Simulation summary

Within LAK + defect scattering theory, Cu on Al's site in Al3Ti (I4/mmm) (the 4d Al site, D022 structure) (remark: not checked against measurements) is found to have an orientationally averaged specific residual resistivity (dilute limit) of 5.71 μΩ cm per at.%.
Within B3LYP-D4/C-PCM, the sixth transition state in the aqueous cleavage of the Si-O bond of Si(NH2)3-OSiH3 (a cluster model of silicon oxynitride) by water (helped by H3PO4) (3 further explicit waters, etchant at 1 mol/L, associative path; at this point: Si-O breaks and H transfer) is found to have a d(Si–O) for the bond to the leaving group of 2.467 Å and an imag. freq. (abs. value) of 108 cm^-1.
the Σ13 (431)[-111] symmetric tilt grain boundary in bcc Nb was studied in r2SCAN, where its closest Nb-Nb approach equals 2.54 Å.
HI adsorbed on Rh(111) was studied in optB88-vdW//rev-vdW-DF2 (remark: the same calculation in rev-vdW-DF2 missed its lab check on binding energies; some starts fell apart, so it may be short-lived), where its G_ads (harmonic), 10 Pa, 200 °C equals 0.27 eV, its G_ads (harmonic), 10 Pa, 300 °C equals 0.48 eV and its G_ads (harmonic), 10 Pa, 400 °C equals 0.68 eV.
Within RPBE on r2SCAN geometries, a vacant Zr site in amorphous Ni50Zr50 (average over sites) (remark: not checked against measurements; a learned potential made the glass; only 2 sites gave a value; sites were chosen for an easy hop of the host's atom) is found to have an Em (adjacent Zr atom into the vacancy) of 0.17 eV.
Within a collision-limit estimate on CCSD(T)//PBE0-D3(BJ), the gas-phase reaction Pt(iPrCp)2 → Pt(iPrCp) + iPrCp (remark: not checked against measurements) is found to have a log10(k∞,max/s⁻¹) at 200 °C of -16.7, a log10(k∞,max/s⁻¹) at 300 °C of -9.9 and a log10(k∞,max/s⁻¹) at 400 °C of -5.2.
the intermediate in the aqueous cleavage of the Ge-N bond of Ge(OH)3-NHGeH3 (a cluster model of germanium oxynitride) by HF (3 further explicit waters, etchant at 1 mol/L, associative path; at this point: adduct) was studied in B3LYP-D4/C-PCM, where its d(Ge–N) for the bond to the leaving group equals 2.002 Å, its germanium–fluorine distance in the new bond equals 1.868 Å and its entering group–reaction centre–leaving group bond angle equals 180 °.
Within ωB97M-V//ωB97X-D3(BJ), gaseous Mo(O)EtCl (name: chloro(ethyl)oxomolybdenum) (remark: not checked against measurements; a ground state's spin is unsure) is found to have an IE_v of 7.76 eV, an adiabatic ionization potential of 7.60 eV, a vertical electron affinity of 0.58 eV and an EA (adiabatic, to the rearranged anion) of 2.44 eV.
Within scalar-relativistic r2SCAN, an isolated pair of neutral Tc and Tl atoms (lowest electronic state found) is found to have an energy of the highest occupied orbital at an internuclear distance of 1.5 Å of -4.54 eV, an energy of the highest occupied orbital at an internuclear distance of 1.6 Å of -3.95 eV, an energy of the highest occupied orbital at an internuclear distance of 1.8 Å of -4.05 eV, an energy of the highest occupied orbital at an internuclear distance of 2 Å of -4.34 eV, an energy of the highest occupied orbital at an internuclear distance of 2.2 Å of -4.22 eV and an energy of the highest occupied orbital at an internuclear distance of 2.4 Å of -3.94 eV.
Within r2SCAN+rVV10, a C atom (in C5H5; bonded to H and 2 C, and to Pt of the surface; one of 5 alike) of the adsorbed product of the step RuCp2 → Ru(C5H5)* + C5H5* on uncovered (111) face of platinum (adsorbed at an areal density of 0.94/nm²) (remark: the program warned about the relaxation's electronic state; the product may have lower forms) is found to have a bond length d(C-H) of 1.08 Å, a smallest bonded C–C distance of 1.43 Å, a longest C–C bond length of 1.48 Å, a bond length between adsorbate C and surface Pt of 2.18 Å and a height along the surface normal, measured from the adsorbate-free slab's topmost heavy atom of 2.2 Å.
Within RPBE//r2SCAN+rVV10, the reaction CaBr* + F* → Ca vacancy + CaFBr(g) at a top Ca atom (originally bonded to 7 F) on CaF2(111) (1.52 nm² cell) (remark: not checked against measurements) is found to have an E_des(etch product) of 4.45 eV.
Within scalar-relativistic r2SCAN, the S + V system (two neutral atoms in free space) (lowest electronic state found, positive when V carries the partial positive charge) is found to have a μ(R = 0.5 Å) of 3.96 D, a μ(R = 0.6 Å) of 2.17 D, a μ(R = 0.7 Å) of 1.30 D, a μ(R = 0.8 Å) of 1.60 D, a μ(R = 0.9 Å) of 2.31 D and a μ(R = 1 Å) of 2.10 D.